First-principles data

Task: estimate the ωB97M-V/SMD//B3LYP-D4 with no outer waters result for the aqueous [In(H3SiO4)(OH)(H2O)4]⁺ ion (octahedral, singlet, ligand bound by 1 O, protonated at O ×3; ligand, in any protonation state: silicate).
Answer: Wiberg bond index (WBI) for In–O(ligand) 0.47, WBI of the In–O(hydroxide) bond 0.60, smallest In–O(water) Wiberg bond index (WBI) 0.26 and greatest In–Ow Wiberg index among the water ligands 0.27

Task: estimate the r2SCAN-D4//ωB97X-D3(BJ) result for the gas-phase dissociation InCl2Br → InCl2 + Br (remark: not checked against measurements).
Answer: BDE at 0 K 3.15 eV

Q: What does LDA on r2SCAN+rVV10 geometries give for the short-circuited Mo(110)/Pca2_1-Hf0.5Zr0.5O2(001)/Mo(110) heterostructure (8 cation planes thick, ordered alloy, bcc Mo strained to fit the film, abrupt single-domain model, polarization counted from cubic fluorite, with 1/2 O removed and 1/2 N added for each outermost cation at its top interface, polarized away from the top interface) (remark: not checked against measurements; includes any change in the interface's reconstruction)?
A: The energy change from the stoichiometric interface (relative to O2 and N2 at 0 K, uncorrected) is 2.19 eV per O replaced.

Q: What does scalar-relativistic r2SCAN give for a pair of neutral Sc and Zr atoms in vacuum (spin treatment: unrestricted, state: lowest found)?
A: The twice the total spin projection (2S_z) at 1.2 Å is 3, the twice the total spin projection (2S_z) at 1.3 Å is 3, the twice the total spin projection (2S_z) at 1.4 Å is 3, the twice the total spin projection (2S_z) at 1.5 Å is 1, the twice the total spin projection (2S_z) at 1.6 Å is 1 and the twice the total spin projection (2S_z) at 1.8 Å is 1.

Q: What does PBEsol give for the band of the symmetric Si-H stretch of SiH2 bonded to I and O (one mode per cell) at the reacting site after the step O-H* + SiH2I2 → O-SiH2I* + HI on α-cristobalite SiO2(101) with 4.9 single silanols per nm² (1.6 nm² cell) (remark: the product may have lower forms)?
A: The avg. bond length (stretching bonds) is 1.488 Å.

Q: What does r2SCAN-D4//ωB97X-D3(BJ) give for the gas-phase dissociative ionization e⁻ + InH2(OSiMe3) → InH(OSiMe3)⁺ + H + 2 e⁻ (remark: not checked against measurements)?
A: The thermodynamic energy threshold E_thr at 0 K is 9.59 eV.

Q: What does RPBE give for the Re_Mo defect in molybdenum (remark: the same calculation in PBEsol missed its lab check)?
A: The elastic dipole P, with Pij = P δij (positive for expansion of the host) is -1.4 eV.

Task: estimate the r2SCAN result for a Zn atom (bonded to 4 O; to 3 O without the defect; 3.20 Å from the defect) at an O vacancy (charge +2; the missing O was bonded to 3 Ga; nearest metals Ga at 2.3 Å, Ga at 2.6 Å, Ga at 2.8 Å, Ga at 2.8 Å and Zn at 2.9 Å) in amorphous In-Ga-Zn-O (In:Ga:Zn = 1:3:2) (remark: not checked against measurements; a learned potential made the glass; without the cell's charged background, about 0.2 eV higher per unit of positive charge; with the core hole its sign may differ).
Answer: initial-state zinc 1s core-electron binding energy minus its mean value in the film without defects 0.57 eV and defect-induced initial-state shift in the Zn 1s binding energy of the same atom -0.02 eV